Simulation summary

formula & space group & case & method & DOS near E_F (about ±0.4 eV) [states/eV per atom] \\
\hline
TiNbSe & P4/nmm & selenium-site phosphorus (PSe), 1-in-8 replacement & rVV10 & 0.710 \\